{"formula": "the gas-phase dissociative electron attachment e⁻ + NbF2Cl → NbFCl⁻ + F", "xc": "PBE0-D3(BJ)//ωB97X-D3(BJ)", "remark": "not checked against measurements; a ground state's spin is unsure", "thermochemical threshold at 0 K [eV]": 4.84}
{"formula": "ordered Ge0.25Si0.75", "sg": "P-4m2", "case": "K interstitial, ordered phase of the alloy", "xc": "HSE06 + a hydrogenic model with r2SCAN's band mass", "remark": "a lower state may be missing; this method missed its lab check", "charge-state transition level (1+/0) referenced to the VBM [eV]": 0.90, "charge-state transition level (1+/0) under the CBM [eV]": 0.03}